Calculated properties

## the gas-phase dissociative electron attachment e⁻ + RhCp(CO)(OH2) → RhCp(OH2)⁻ (as loosely held pieces) + CO
ωB97M-V//ωB97X-D3(BJ) results
remark: not checked against measurements
reaction threshold energy from thermochemistry at 0 K: 1.55 eV

## amorphous oxide of In and Zn in the atomic ratio 1:1, Zn atom (neighbours O at 1.93, 1.97 and 2.01 Å; nearest metal Zn at 2.78 Å; 1.67 Å from the defect) with the most spin in its sphere at an O vacancy (charge +1; the missing O was bonded to 1 In and 2 Zn; nearest metals Zn at 1.7 Å, Zn at 1.9 Å, In at 2.1 Å, Zn at 3.4 Å and Zn at 3.5 Å)
r²SCAN results
remark: a learned potential made the glass; this form is never the stable one in HSE06
site-projected s spin magnetisation (PAW sphere): 0.051 electrons
p spin population ρ_p inside the atom's PAW sphere: 0.055 electrons
d component of the site-projected spin magnetisation (PAW sphere): 0.000 electrons

## bcc-W(110)/N/fcc-Cu(111) heterostructure with nitrogen at an areal density of 7 atoms/nm², sequence from the lowest layer up, 14:18 near-coincidence of surface cells, strains within 1.3%, 6° rotation between one crystal's close-packed rows and the next's
r²SCAN results
remark: an idealized interface; a lower structure may exist
Bader net charge per nm² of interface, N: -9.8 e/nm²

## CNH* → NH* + C* on Si-terminated Mo3Si(110)
harmonic transition-state theory on optB88-vdW//rev-vdW-DF2 results
remark: the same calculation in rev-vdW-DF2 missed its lab check on barriers
log10 k_fwd (s⁻¹) at 200 °C: -1.3
log10 k_fwd (s⁻¹) at 300 °C: 0.8
log10 k_fwd (s⁻¹) at 400 °C: 2.3
lg(k_rev/s⁻¹) at 300 °C, site-normalised, unit coverages: 2.8

## β-Si3N4(0001) with 6.0 NH2 and 6.0 NH per nm², reaction N-H* + RuCp2 → N-Ru(C5H5)* + CpH (first ligand exchange), 1.50 nm² cell
transition-state theory on ωB97M-V//r²SCAN+rVV10 results
remark: r2SCAN+rVV10 missed its lab check on barriers; the products lie above the transition state
log10 of the rate coefficient in s⁻¹ for crossing the barrier out of the adsorbed state at 100 °C: -26.9
log10 of the rate coefficient in s⁻¹ for crossing the barrier out of the adsorbed state at 200 °C: -18.5
log10 of the rate coefficient in s⁻¹ for crossing the barrier out of the adsorbed state at 300 °C: -13.1
log10 of the rate coefficient in s⁻¹ for crossing the barrier out of the adsorbed state at 400 °C: -9.2

## a-Ga2O3, O atom (neighbours Ga at 1.90 Å (which has 5 O), Ga at 1.91 Å (5 O), Ga at 1.92 Å (4 O), Ga at 2.35 Å (6 O); 2.89 Å from the defect) at an O vacancy (charge +1; the missing O was bonded to 3 Ga; nearest metals Ga at 1.7 Å, Ga at 1.9 Å, Ga at 2.0 Å, Ga at 3.1 Å and Ga at 3.4 Å)
r²SCAN results
remark: not checked against measurements; a learned potential made the glass; this form is never the stable one in HSE06
isotropic hyperfine interaction constant of the ¹⁷O nucleus: -43.0 MHz
smallest-magnitude principal value of the ¹⁷O hyperfine tensor: -33.1 MHz
¹⁷O hyperfine tensor eigenvalue of second-largest magnitude: -33.1 MHz
¹⁷O hyperfine principal value (largest in magnitude): -62.8 MHz

## Si-N bond breaking by H2O (aqueous, Si3N4 cluster model Si(NHSiH3)3-NH2), associative pathway in pure water, 3 extra explicit H2O
ωB97M-V/C-PCM//B3LYP-D4 results
remark: this method missed its lab check; ωB97M-V's Si-N barriers are far below those from measured etch rates
largest free energy barrier at 25 °C measured from the reactants or any preceding minimum: 94.1 kJ/mol
decadic logarithm of the Eyring–Polanyi rate per bond in s⁻¹ at 25 °C in neat water: -3.7

## SOCl2 adsorbed on amorphous SiO2 with 4.1 OH per nm², coverage 0.69 per nm², intact
r²SCAN+rVV10 results
remark: one small patch, and a learned potential made the glass; the surface is metastable, as it has a lower form
Q_Bader(adsorbate), net: 0.01 e
vacuum level shift upon adsorption: 0.18 eV

## amorphous multicomponent oxide with In, Ga and Zn cations in a mole ratio of 1:4:1, O atom (bonded to 1 In, 1 Ga and 2 Zn; 3.54 Å from the defect) at an O vacancy (charge +2; the missing O was bonded to 3 Ga; nearest metals Ga at 2.0 Å, Ga at 2.1 Å, Ga at 2.2 Å, Ga at 2.9 Å and Ga at 3.5 Å)
r²SCAN results
remark: not checked against measurements; a learned potential made the glass; includes a lasting rearrangement of the glass; without the cell's charged background, about 0.2 eV higher per unit of positive charge; with the core hole its sign may differ
initial-state oxygen 1s core-electron binding energy minus its mean value in the film without defects: 0.24 eV
initial-state oxygen 1s core-electron binding energy minus that of the same atom without the defect: 0.38 eV

## (111)-oriented silicon passivated with one hydrogen atom on each topmost atom, ordered monolayer of the alkyne C8H6 (Si-H* + R-C≡CH → Si-CH=CHR*, R = phenyl)
rev-vdW-DF2 results
remark: this kind of calculation missed its lab check
surface coverage that minimizes the energy per molecule (out of 3.13, 3.91 and 5.21): 3.91 molecules/nm²

## TaI2(a) + H(a) → TaI(a) + HI(a) on TaSi2(10-12) (Si-terminated)
RPBE//rev-vdW-DF2 results
remark: this method puts whole depositions too far uphill; the surface itself rearranges
ΔE_r (each adsorbed species calculated separately): 0.83 eV

## S substituting for Co at the coincidence interface of B20 CoSi(001) with Ru(0001), one solute atom per 0.96 nm², matched at 5:15 surface cells, rotated by 11.6°, Ru strained by 2.5% and -1.4%
GGA-PBEsol results
remark: the same calculation in r2SCAN missed its lab check; an idealized interface, with no sites tried inside the Ru; the interface was relaxed in a higher electronic state; the conductor would break within itself first
solute-induced change in the work of separation per solute atom in the Rice-Wang model, solute on the CoSi side after fracture (negative = embrittling): -1.62 eV

## breakdown of surface-bound CH3 to adsorbed CH2 and one H adatom on rhodium (111) precovered with 7.9 × 10¹⁴ CH3/cm², simulation cell of 1.01 nm² in the surface plane
rev-vdW-DF2 results
remark: not checked against measurements; the layer rearranges into a higher form than its reference, and a lower one may exist; the search may have missed a lower arrangement of the layer
ΔE_r (each adsorbed species calculated separately): 0.18 eV

## tetragonal (P42/nmc) Hf0.5Zr0.5O2 with Gd on 12.5% of the cation sites, Si on 6.25% of the cation sites and compensating vacancies on 3.12% of the O sites, stress-free, one quasi-random Hf13Zr13Gd4Si2O62 cell
HSE06 on r²SCAN+rVV10 geometries results
remark: the same calculation in r2SCAN+rVV10 missed its lab check; a more distorted form of the stress-free polar phase is lower; the tetragonal cell is distorted, and is tetragonal only on average
relative energy (polar Pca2_1 phase = 0): -54.5 meV per formula unit

## gaseous CrO2
PBE0-D3(BJ) results
dipole moment: 4.37 D
E_HOMO: -7.79 eV
calculated E_LUMO − E_HOMO: 3.55 eV
zero-point vibrational energy: 13.8 kJ/mol
standard absolute molar entropy, 298 K: 269 J/(mol K)
harmonic wavenumber of the strongest infrared band: 1054 1/cm

## substitutional Cl on the O site in amorphous Ga-Zn-O (Ga:Zn = 1:1), charge -1, as a chloride ion, with two electrons trapped near it, with Cl bonded to Zn at 2.34 Å
r²SCAN results
remark: a learned potential made the glass; the ion has left its site, so it's more like an interstitial near a neutral vacancy
highest harmonic vibrational frequency of the defect atoms (host fixed): 236 1/cm
Bader charge on that Cl atom: -0.71 e